ordered Sb$_{2}$Se$_{1.5}$Te$_{1.5}$, isolated sheet, uniaxial strain ε$_{xx}$ = +2.25%, x ∥ shortest lattice vector
functional: LAK
electron affinity: 4.5 eV

ordered Si$_{0.5}$Sn$_{0.5}$ (Cm), sheared by +4.5% between the [100] and [010] axes
functional: PW91
energy relative to the unstrained cell: 5.491 meV/atom
shear stress: 1.443 GPa

LiNbSO (Pmm2)
functional: DFT (PBE)
lattice constant a: 3.213 Å
lattice constant b: 3.715 Å
lattice constant c: 5.156 Å
density: 3.991 g/cm³
mean distance to the nearest neighbour: 2.080 Å

ordered CdS$_{0.75}$Se$_{0.25}$ (P3m1)
functional: DFT (r2SCAN)
computed band gap: 1.2 eV

Cs$_{6}$AuCuO$_{2}$ (P$\bar{6}$m2), (0001) plane strained biaxially by +1%
functional: DFT (r2SCAN)
computed smallest direct gap: 1.786 eV

hafnium(IV) oxide (HfO$_{2}$) (C2/m)
functional: DFT (PBE)
remark: doubtful
hole mass (harmonic mean over directions): 4.209 m_e

HfNbTi$_{2}$O$_{8}$ (Cmm2), at 5 GPa
functional: optB88-vdW
remark: doubtful
density of states within about 0.4 eV of the Fermi level: 0.344 states/eV per atom
spin polarisation near the Fermi level: 35.15 %

CsLiTa$_{2}$O$_{6}$ (P4/mmm)
functional: DFT (PBEsol)
formation energy: -2.6 eV/atom

TaNb2C3 (P-6m2), on the lattice of TaNb2N3
functional: DFT (PBE)
elastic constant C33: 797.8 GPa
elastic constant C44: 72.57 GPa

Nb$_{2}$W$_{2}$As$_{3}$P$_{5}$ (Cm)
functional: PET-OMat-S (machine-learned potential)
lowest optical phonon at the zone centre (negative if imaginary): 80.17 cm⁻¹

Sr2HfRuO6 (C2/m)
functional: DFT (PBEsol)
formation energy: -2.7 eV/atom

HfPtPd$_{2}$Ge$_{2}$ (P2/m), sheared by +1.2% between the [100] and [010] axes
functional: DFT (PBE)
mean distance to the nearest neighbour: 2.655 Å
shortest distance from Pd to its first shell of neighbours: 2.537 Å
longest distance from Pd to its first shell of neighbours: 3.227 Å

cubic zirconium(IV) oxide, at 6 GPa
functional: DFT (PBE)
lowest optical phonon at the zone centre (negative if imaginary): 247.3 cm⁻¹

AuLi$_{4}$ (R$\bar{3}$m)
functional: PET-OMAD-S (machine-learned potential)
remark: without LO-TO splitting
highest zone-center phonon frequency: 361 cm-1

BaNi$_{2}$As$_{2}$ (C2/m), (001) plane strained biaxially by -1%
functional: DFT (PBE)
lattice constant a: 12.33 Å
lattice constant b: 4.128 Å
lattice constant c: 4.210 Å
density: 6.634 g/cm³
mean distance to the nearest neighbour: 2.568 Å
shortest distance from Ba to its first shell of neighbours: 3.422 Å

SnCdSe$_{2}$ (R3m)
functional: PBE+SOC
mean electron effective mass: 0.15 m_e

AgBiCl$_{4}$, isolated sheet, ε = +4% along the shortest lattice translation, zero transverse strain
functional: HSE06@PBE
computed band gap: 2.9 eV

HfZr3O8 (Pmm2), +2.25% shear strain between [100] and [010]
functional: DFT (PBE)
remark: doubtful
hole mass (harmonic mean over directions): 1.553 m_e

Co$_{4}$Pd (Cmcm), [100] axis strained uniaxially by +3%
functional: DFT (PBE)
density of states within about 0.2 eV of the Fermi level: 0.915 states/eV per atom
spin polarisation near the Fermi level: -66.44 %
largest spin moment on one atom: 1.900 μB
energy relative to the unstrained cell: 5.218 meV/atom
uniaxial stress, positive in tension: 4.313 GPa

B2 CoFe (Pm$\bar{3}$m), (001) plane strained biaxially by -3.6%
functional: MEAM (force field)
lowest optical phonon at the zone centre (negative if imaginary): 279.8 cm⁻¹

CoGa$_{3}$ (P4$_{2}$/mnm)
functional: DFT (PBE)
density of states within about 0.4 eV of the Fermi level: 0.385 states/eV per atom

YGaN2 (P3m1)
functional: GW (G0W0@PBE)
computed smallest direct gap: 1.901 eV

hexagonal CuMgO2 (P-6m2)
functional: vdW-DF-cx
density of states within about 0.2 eV of the Fermi level: 0.457 states/eV per atom
mean Fermi velocity: 2.964 10⁵ m/s

YNbCoAu (Amm2)
functional: DFT (r2SCAN)
density of states within about 0.2 eV of the Fermi level: 0.464 states/eV per atom
mean Fermi velocity: 3.836 10⁵ m/s

HfZrO4 (I41/a), -1% uniaxial strain along [001]
functional: DFT (PBE)
energy relative to the unstrained cell: 1.075 meV/atom
uniaxial stress, positive in tension: -2.685 GPa

CdHgZn$_{2}$S$_{4}$ (P3m1), at 6 GPa
functional: DFT (PBE)
remark: doubtful
mean electronic relative permittivity: 6.898
long-wavelength refractive index (mean over directions): 2.626

HfPtSi (F$\bar{4}$3m)
functional: DFT-LDA
bulk modulus: 185 GPa

Pb$_{2}$CaFeO$_{4}$ (Pmmm)
functional: SevenNet-0 (machine-learned potential)
volume: 16 Å³/atom

AgCuAl$_{6}$ (P$\bar{6}$m2), at 2.5 GPa
functional: DFT (r2SCAN)
volume: 16 Å³/atom

4H-carborundum (P6$_{3}$mc), (0001) plane strained biaxially by +2.4%
functional: DFT (PBE)
energy relative to the unstrained cell: 20.61 meV/atom
mean in-plane stress, positive in tension: 12.57 GPa

Mo$_{3}$Fe$_{3}$Sn$_{2}$ (R$\bar{3}$m)
functional: MACE-MPA-0 (machine-learned potential)
volume: 15 Å³/atom

ordered AlAs$_{0.5}$P$_{0.5}$ (P3m1), under biaxial strain of +3% in the (10$\bar{1}$0) plane, other dimensions fixed
functional: GFN1-xTB (tight binding)
energy relative to the unstrained cell: 17.90 meV/atom
mean in-plane stress, positive in tension: 4.077 GPa